Na3Er2TmTe6 in C2/m, monoclinic
functional: r²SCAN+rVV10
hole mass (along b): 0.36 m_e
hole mass (along a): 0.36 m_e
hole mass (normal to the ab plane): 2.5 m_e

Ca2PbGeCl8 in P2/m
functional: r²SCAN+rVV10
hole mass (at 18° from the normal to the ab plane): 0.84 m_e
hole mass (at 18° from a): 2.6 m_e
hole mass (along b): 37 m_e

C10H4Ba2O9 in C2/c
functional: r²SCAN+rVV10
hole mass (along [101]): 1.3 m_e
hole mass (at 8° from [10−1]): 36 m_e

KHSe3 in P-1, triclinic
functional: r²SCAN+rVV10
hole mass (at 12° from [01−1]): 1.2 m_e
hole mass (at 9° from [1−1−1]): 2.4 m_e
hole mass (at 11° from [110]): 10 m_e